DFT results

crystal; system; theory; remark; result
an adlayer of NO on W(110); 1.14 nm² cell; optB88-vdW//rev-vdW-DF2; -; "average chemisorption or physisorption energy per adsorbate at 7.0 per nm², negative if bound -3.55 eV; average chemisorption or physisorption energy per adsorbate at 8.8 per nm², negative if bound -3.22 eV; average chemisorption or physisorption energy per adsorbate at 10.5 per nm², negative if bound -2.92 eV; average chemisorption or physisorption energy per adsorbate at 14.1 per nm², negative if bound -2.57 eV; average chemisorption or physisorption energy per adsorbate at 15.8 per nm², negative if bound -2.28 eV"
CO overlayer on θ-CuAl₂(001) with Al termination; cell cross-section 1.46 nm^2; r²SCAN+rVV10//rev-vdW-DF2; "not checked against measurements; the surface itself rearranges; may be too high, as it was run without spin"; average chemisorption or physisorption energy per adsorbate at 17.1 per nm², negative if bound -0.70 eV
an adlayer of NO on Ni-terminated δ-Ni2Si(100) (axes b < a < c); 1.05 nm² cell; optB88-vdW//rev-vdW-DF2; "not checked against measurements; the surface itself rearranges; at best metastable in rev-vdW-DF2"; average chemisorption or physisorption energy per adsorbate at 15.3 per nm², negative if bound -1.26 eV
an adlayer of CH3 on Si-terminated IrSi(011) (axes b < a < c); 1.57 nm² cell; r²SCAN+rVV10//rev-vdW-DF2; not checked against measurements; average chemisorption or physisorption energy per adsorbate at 10.2 per nm², negative if bound -2.11 eV
1,3-CHD/Ru(0001); 1.02 nm² cell, chd: 1,3-cyclohexadiene; rev-vdW-DF2; "not checked against measurements; at best metastable in rev-vdW-DF2"; average chemisorption or physisorption energy per adsorbate at 1.0 per nm², negative if bound -2.48 eV
N(CH₃)₃ overlayer on Co(0001); cell cross-section 0.85 nm^2; rev-vdW-DF2; not checked against measurements; "average chemisorption or physisorption energy per adsorbate at 1.2 per nm², negative if bound -1.01 eV; average chemisorption or physisorption energy per adsorbate at 2.4 per nm², negative if bound -0.79 eV"
CoSi(100) slab with Co/Si termination and a NO adsorbate layer; cell cross-section 1.17 nm^2; optB88-vdW//rev-vdW-DF2; "not checked against measurements; the surface itself rearranges"; average chemisorption or physisorption energy per adsorbate at 10.2 per nm², negative if bound -1.77 eV
an adlayer of NO on Si-terminated hexagonal MoSi2(10-11); 1.07 nm² cell; optB88-vdW//rev-vdW-DF2; "not checked against measurements; the surface itself rearranges; at best metastable in rev-vdW-DF2"; "average chemisorption or physisorption energy per adsorbate at 4.7 per nm², negative if bound -2.35 eV; average chemisorption or physisorption energy per adsorbate at 6.6 per nm², negative if bound -2.12 eV; average chemisorption or physisorption energy per adsorbate at 7.5 per nm², negative if bound -1.99 eV; average chemisorption or physisorption energy per adsorbate at 9.4 per nm², negative if bound -1.88 eV"
an adlayer of CH3 on Si-terminated Mo5Si3(110); 1.01 nm² cell; optB88-vdW//rev-vdW-DF2; not checked against measurements; average chemisorption or physisorption energy per adsorbate at 10.9 per nm², negative if bound -1.76 eV
NO adlayer on Si-terminated C54-TiSi₂(111); cell cross-section 1.36 nm^2; optB88-vdW//rev-vdW-DF2; "not checked against measurements; at best metastable in rev-vdW-DF2; lies above a mixture of thinner and denser layers in rev-vdW-DF2"; average chemisorption or physisorption energy per adsorbate at 5.9 per nm², negative if bound -2.36 eV
CH₃ overlayer on Cu(111); cell cross-section 0.9 nm^2; rev-vdW-DF2; a forced packing, past saturation; average chemisorption or physisorption energy per adsorbate at 12.2 per nm², negative if bound -0.87 eV
CoAl(110) slab with Al/Co termination and a NH₃ adsorbate layer; cell cross-section 0.91 nm^2; optB88-vdW//rev-vdW-DF2; "not checked against measurements; a forced packing, past saturation"; "average chemisorption or physisorption energy per adsorbate at 7.7 per nm², negative if bound -0.39 eV; average chemisorption or physisorption energy per adsorbate at 8.8 per nm², negative if bound -0.29 eV"
1,3-CHD/Ir(111); 1.03 nm² cell, chd: 1,3-cyclohexadiene; optB88-vdW//rev-vdW-DF2; not checked against measurements; "average chemisorption or physisorption energy per adsorbate at 1.0 per nm², negative if bound -2.38 eV; average chemisorption or physisorption energy per adsorbate at 1.9 per nm², negative if bound -2.24 eV; average chemisorption or physisorption energy per adsorbate at 2.9 per nm², negative if bound -2.07 eV"
RhAl(110) slab with Al/Rh termination and a C₂H₄ adsorbate layer; cell cross-section 1.01 nm^2; RPBE//rev-vdW-DF2; not checked against measurements; "average chemisorption or physisorption energy per adsorbate at 1.0 per nm², negative if bound -0.45 eV; average chemisorption or physisorption energy per adsorbate at 2.0 per nm², negative if bound -0.46 eV; average chemisorption or physisorption energy per adsorbate at 3.0 per nm², negative if bound -0.36 eV; average chemisorption or physisorption energy per adsorbate at 4.0 per nm², negative if bound -0.30 eV; average chemisorption or physisorption energy per adsorbate at 4.9 per nm², negative if bound -0.06 eV; average chemisorption or physisorption energy per adsorbate at 5.9 per nm², negative if bound 0.02 eV"
CH₃/γ-TiAl(110) (Al-terminated); cell cross-section 1.37 nm^2; RPBE//rev-vdW-DF2; not checked against measurements; average chemisorption or physisorption energy per adsorbate at 0.7 per nm², negative if bound -1.57 eV
an adlayer of NO on Ru/Si-terminated CsCl-type RuSi(110); 0.97 nm² cell; rev-vdW-DF2; "not checked against measurements; at best metastable in rev-vdW-DF2; a forced packing, past saturation"; average chemisorption or physisorption energy per adsorbate at 16.5 per nm², negative if bound -0.74 eV
an adlayer of NO on Al-terminated Al3Ta(110); 1.4 nm² cell; optB88-vdW//rev-vdW-DF2; not checked against measurements; average chemisorption or physisorption energy per adsorbate at 0.7 per nm², negative if bound -2.66 eV
an adlayer of AlF on Mo(110); 1.12 nm² cell; optB88-vdW//rev-vdW-DF2; not checked against measurements; "average chemisorption or physisorption energy per adsorbate at 0.9 per nm², negative if bound -2.48 eV; average chemisorption or physisorption energy per adsorbate at 7.1 per nm², negative if bound -2.86 eV; average chemisorption or physisorption energy per adsorbate at 10.7 per nm², negative if bound -2.88 eV; average chemisorption or physisorption energy per adsorbate at 14.3 per nm², negative if bound -2.63 eV"
an adlayer of CH3 on Si-terminated MnP-type RhSi(011) (axes b < a < c); 1.58 nm² cell; r²SCAN+rVV10//rev-vdW-DF2; "not checked against measurements; the surface itself rearranges; at best metastable in rev-vdW-DF2; a forced packing, past saturation"; average chemisorption or physisorption energy per adsorbate at 12.6 per nm², negative if bound -1.31 eV
an adlayer of CO on Al-terminated Al3Ti(110); 1.4 nm² cell; rev-vdW-DF2; "not checked against measurements; the surface itself rearranges; at best metastable in rev-vdW-DF2"; "average chemisorption or physisorption energy per adsorbate at 10.7 per nm², negative if bound -0.88 eV; average chemisorption or physisorption energy per adsorbate at 12.9 per nm², negative if bound -0.81 eV"
CO overlayer on Pt(111); cell cross-section 1.29 nm^2; RPBE//rev-vdW-DF2; "the surface itself rearranges; a forced packing, past saturation"; average chemisorption or physisorption energy per adsorbate at 15.5 per nm², negative if bound -0.19 eV
an adlayer of NH3 on Si-terminated TiSi(210) (axes b < c < a); 0.97 nm² cell; optB88-vdW//rev-vdW-DF2; not checked against measurements; "average chemisorption or physisorption energy per adsorbate at 1.0 per nm², negative if bound -1.21 eV; average chemisorption or physisorption energy per adsorbate at 2.1 per nm², negative if bound -1.14 eV; average chemisorption or physisorption energy per adsorbate at 3.1 per nm², negative if bound -1.07 eV; average chemisorption or physisorption energy per adsorbate at 4.1 per nm², negative if bound -1.02 eV; average chemisorption or physisorption energy per adsorbate at 5.1 per nm², negative if bound -0.84 eV; average chemisorption or physisorption energy per adsorbate at 6.2 per nm², negative if bound -0.73 eV"
IrAl(110) slab with Al/Ir termination and an AlF adsorbate layer; cell cross-section 1.02 nm^2; rev-vdW-DF2; "not checked against measurements; the surface itself rearranges; at best metastable in rev-vdW-DF2"; average chemisorption or physisorption energy per adsorbate at 12.7 per nm², negative if bound -2.41 eV
adlayer of chd on Al-terminated RuAl(100); 1.07 nm² cell, chd: 1,3-cyclohexadiene; optB88-vdW//rev-vdW-DF2; "not checked against measurements; a forced packing, past saturation"; average chemisorption or physisorption energy per adsorbate at 3.7 per nm², negative if bound -1.06 eV
C₂H₄ overlayer on Rh(211); cell cross-section 1.07 nm^2; RPBE//rev-vdW-DF2; a forced packing, past saturation; average chemisorption or physisorption energy per adsorbate at 7.5 per nm², negative if bound 0.22 eV
adsorbed CH₃ on the Si-terminated (112) surface of tetragonal WSi₂; cell cross-section 1.24 nm^2; RPBE//rev-vdW-DF2; "not checked against measurements; the surface itself rearranges"; "average chemisorption or physisorption energy per adsorbate at 6.4 per nm², negative if bound -2.00 eV; average chemisorption or physisorption energy per adsorbate at 8.0 per nm², negative if bound -1.74 eV; average chemisorption or physisorption energy per adsorbate at 9.6 per nm², negative if bound -1.49 eV"
overlayer of CH₃ on Si-terminated CoSi₂(111); cell cross-section 1.12 nm^2; rev-vdW-DF2; "not checked against measurements; the surface itself rearranges; the thin slab's top layer has slid"; "average chemisorption or physisorption energy per adsorbate at 8.1 per nm², negative if bound -2.49 eV; average chemisorption or physisorption energy per adsorbate at 9.0 per nm², negative if bound -2.28 eV; average chemisorption or physisorption energy per adsorbate at 9.9 per nm², negative if bound -2.10 eV"
overlayer of CH₃ on Si-terminated NiSi₂(111); cell cross-section 1.15 nm^2; RPBE//rev-vdW-DF2; not checked against measurements; "average chemisorption or physisorption energy per adsorbate at 0.9 per nm², negative if bound -2.29 eV; average chemisorption or physisorption energy per adsorbate at 3.5 per nm², negative if bound -2.19 eV; average chemisorption or physisorption energy per adsorbate at 5.2 per nm², negative if bound -2.13 eV; average chemisorption or physisorption energy per adsorbate at 7.8 per nm², negative if bound -2.03 eV"
overlayer of NO on Si-terminated TaSi₂(101̄2); cell cross-section 1.53 nm^2; r²SCAN+rVV10//rev-vdW-DF2; "not checked against measurements; the surface itself rearranges; at best metastable in rev-vdW-DF2; lies above a mixture of thinner and denser layers in rev-vdW-DF2; may be too high, as it was run without spin"; average chemisorption or physisorption energy per adsorbate at 8.5 per nm², negative if bound -1.93 eV
an adlayer of CH3 on Si-terminated NbSi2(10-12); 1.53 nm² cell; RPBE//rev-vdW-DF2; "not checked against measurements; the surface itself rearranges; may be far too high, as forms that rebuild the surface were set aside"; average chemisorption or physisorption energy per adsorbate at 9.8 per nm², negative if bound -1.43 eV